DFT results

tetragonal Cu2CdSiSe4 (I-42m, #121) by HSEsol => magnetic moment per atom 0.0 Bohr magnetons per atom
CsLi3Mn4Sb4 (I4mm) by r2SCAN+rVV10 => crystallographic density D_x 4.88 g/cm³, cohesive energy 3.04 eV per atom
cubic Zr3AuN (Pm-3m, #221) by r²SCAN => magnetic moment per atom 0.0 Bohr magnetons per atom
monoclinic Mn6FeAlSi2 (P21, #4) by r²SCAN => crystallographic density D_x 6.09 g/cm³, cohesive energy 3.91 eV per atom, DOS(E_F) 0.54 per eV per atom
tetragonal ZrTa8Te (P4/nmm, #129) by PBE => magnetic moment per atom 0.0 Bohr magnetons per atom
tetragonal KCrF3 by PBE => magnetic moment per atom 0.0 Bohr magnetons per atom
L21 Fe2NbGa by r²SCAN => magnetic moment per atom 0.0 Bohr magnetons per atom
NaCrVF6 (Pc) by r²SCAN => E_f -3.1 eV per atom